KGeF3 (P21/m), neutral K interstitial, 30-atom cell, from the pure elements by r2SCAN (remark: doubtful: it includes the strain energy of another functional's geometry) -> formation energy 0.42 eV
HfZrCS (P-3m1), neutral S-on-C antisite (next to 6 Zr), 32-atom cell by HISS -> density of states within about 0.4 eV of the Fermi level 0.217 states/eV per atom
tetragonal PtPd₅Ag₄(110) surface (#123), film thickness 5.9 Å by HSE06 -> density of states within about 0.2 eV of the Fermi level 0.490 states/eV per atom
BaPdS2 (Cmcm), (110) surface, 17.0 Å film by PBEsol -> electron affinity 3.04 eV
tetragonal Y₅SiSe₄ (#87) by MACE-MPA-0 (machine-learned potential) -> bulk modulus 71 GPa
rhombohedral CoPt₂Al₄(10-11) surface (#166), film thickness 10.7 Å by r²SCAN+rVV10 (remark: doubtful: it includes the strain energy of another functional's geometry) -> surface energy 2.18 J/m2
Mo2C (Pnnm), neutral O interstitial, 24-atom cell by LDA (remark: doubtful: the average over energy may be far from the value at the Fermi level itself, and can even change the other way) -> density of states within about 0.4 eV of the Fermi level 0.538 states/eV per atom
monoclinic HfZr₉Ga₆O₂ (#12), middle impurity pair by optPBE-vdW -> density of states within about 0.4 eV of the Fermi level 0.615 states/eV per atom
monoclinic Sc₈Sn₂Se₃S₃ (#12) by HSE06 -> volume 20.5 Å³/atom
tetragonal Cs₂MgI₄(100) surface (#139), film thickness 14.5 Å by LDA -> ionization energy 5.31 eV
triclinic Ti₂Sn₃S₄Se₆ (#1) by rVV10 -> lattice constant a 3.737 Å, lattice constant b 8.941 Å, lattice constant c 11.47 Å
Co4Ni3 (P63/m), neutral Co vacancy (next to 9 Co and 3 Ni), 28-atom cell by PBEsol -> density of states within about 0.4 eV of the Fermi level 1.084 states/eV per atom, spin polarisation near the Fermi level -64.79 %, net spin moment of the cell 32.73 μB, largest spin moment on one atom 1.739 μB
tetragonal HfMoO₄(110) surface (#141), film thickness 5.3 Å by r2SCAN -> largest spin moment on one atom 1.431 μB
tetragonal Ga₄As₃Sb (#121), neutral Ga vacancy, supercell size: 40 atoms by r2SCAN -> calculated widest gap near the Fermi level 0.507 eV, calculated gap between filled and empty levels 0.000 eV; vs experiment: GaAs0.75Sb0.25 (alloy, F-43m): band gap = 1.08 eV (film, 300 K, photoemission)
Hf2VN3 (P-3m1), Ti substituting for V, 1 in 4 by PBEsol (remark: doubtful) -> density of states within about 0.4 eV of the Fermi level 0.444 states/eV per atom
cubic TiCr₂ (#227), As-on-Cr substitution, site fraction 1/16 by PBEsol (remark: doubtful: the average over energy may be far from the value at the Fermi level itself, and can even change the other way) -> density of states within about 0.4 eV of the Fermi level 0.775 states/eV per atom
monoclinic Sc₇GaN₈ (#12), neutral Sc vacancy (site 2 of 4), supercell size: 32 atoms by PBEsol (remark: doubtful) -> net spin moment of the cell 0.309 μB, largest spin moment on one atom 0.072 μB
MoPd2 (Cmcm), (100) surface, 4.1 Å film by vdW-DF3-opt1 (remark: doubtful: it includes the strain energy of another functional's geometry) -> surface energy 2.53 J/m2
monoclinic Sc₃BiSeS₅ (#11) by HSE06 -> calculated band gap 2.34 eV
orthorhombic TiMo₃S₈ (#25), neutral interstitial O, 24-atom supercell, referenced to the pure elements by r²SCAN+D3(BJ) -> formation energy -0.26 eV
CaMgSc4O8 (R3m), Ag substituting for Ca, 1 in 4 by r²SCAN+rVV10 -> calculated widest gap near the Fermi level 2.468 eV, calculated gap between filled and empty levels 0.657 eV
tetragonal Mg₂Rh₃In (#123) by MS1 (remark: doubtful: it includes the strain energy of another functional's geometry) -> formation energy -0.50 eV/atom
cubic ZrNiCu₄ (#216), vanadium-on-Zr substitution, 25% V doping by r2SCAN -> density of states within about 0.4 eV of the Fermi level 0.521 states/eV per atom
tetragonal CsHBr₂ (#140) by SCAN -> formation energy -1.28 eV/atom